DFT results

Formula	Symmetry	System	Theory	Remark	Result
2H-AlN	-	(V_N–Si_Al) defect complex, charge -1, spin 1/2, about Cs symmetry, nucleus: Al with 3 N at 2.00 to 2.01 Å, with the most spin	DFT-HSE06	-	aluminum-27 nuclear quadrupole coupling eQV_zz/h 5.75 MHz; quadrupolar asymmetry parameter η_Q 0.56; atomic spin population (Voronoi partitioning) 0.216 electrons; s contribution to the site's PAW-sphere spin magnetisation 0.006 electrons; integrated p spin density inside the atomic PAW sphere 0.039 electrons; N_d↑ − N_d↓ in the atom's PAW sphere 0.023 electrons
aqueous conversion of [CdBr(H2O)5]⁺ (distorted octahedral, singlet) to [CdBr(H2O)3]⁺ (tetrahedral, singlet)	-	water in the balanced reaction taken as liquid	PBE0-D3(BJ)/SMD//B3LYP-D4 with no outer waters	not checked against measurements	ΔG⦵ at 25 °C 7.4 kJ mol⁻¹
aqueous-phase scission of the Si-N linkage of the cluster SiF3-N(SiH3)2 (model for Si3N4) by H2O2, keeping the O-O bond of H2O2 unbroken	-	extra explicit waters: 3, etchant: 1 M, mechanism: associative	ωB97M-V/C-PCM//B3LYP-D4	this method missed its lab check	ΔG(INT3, adduct) vs. separated reactants at 25 °C 15.2 kJ mol⁻¹; ΔG(TS4) vs. separated reactants (Si-O formation, 25 °C) 36.5 kJ mol⁻¹; relative Gibbs energy of intermediate 4 (adduct, 25 °C, separated reactants taken as zero) 26.4 kJ mol⁻¹; ΔG‡ of TS5 measured from the separated reactants (3 H transfers, 25 °C) 41.3 kJ mol⁻¹; ΔG of the fifth intermediate (adduct) vs. separated reactants at 25 °C 15.3 kJ mol⁻¹; Gibbs energy of the sixth transition state relative to the separated reactants (Si-N breaks and H transfer, 25 °C) 45.6 kJ/mol
bixbyite In2O3	Ia-3, #206	vanadium-on-indium substitution, charge +1, spin 1/2, on the In site with 6 O at a mean 2.19 Å, about C2 symmetry, nucleus: O with 1 V at 1.88 Å and 3 In at 2.26 to 2.38 Å, 1.88 Å from the atom with the most spin, mean of 2 alike	PBEsol on HSE06 geometries	-	isotropic hyperfine interaction with the oxygen-17 nucleus 1.14 MHz; anisotropic ¹⁷O hyperfine coupling constant b (A∥ = a + 2b) -1.69 MHz; electric quadrupole interaction constant eQV_zz/h of O-17 -2.07 MHz; atomic spin population (Voronoi partitioning) -0.022 electrons